## tetragonal Ca2Pd2Bi (100) surface (space group P4/mbm), 7.8 Å thick layer
r2SCAN results
mean nearest-neighbor separation: 2.868 angstrom
separation of the film's two opposite outermost atomic planes: 6.229 angstrom
smallest interatomic separation: 2.797 angstrom

## PdAu4In (space group C2/m)
PBEsol results
remark: without LO-TO splitting
maximum zone-center phonon frequency (no LO-TO splitting): 154 cm⁻¹

## hexagonal potassium chromite (space group P63/mmc)
LDA results
remark: not the ground state
maximum spin magnetic moment on a single atom: 3.043 Bohr magnetons

## triclinic Pt5Se7Te3 (space group P1), antimony-on-tellurium substitution (site 3 of 3), 1 of 6 replaced
r²SCAN+D3(BJ) results
D(E) averaged from about 0.4 eV below to about 0.4 eV above EF: 0.236 states/eV per atom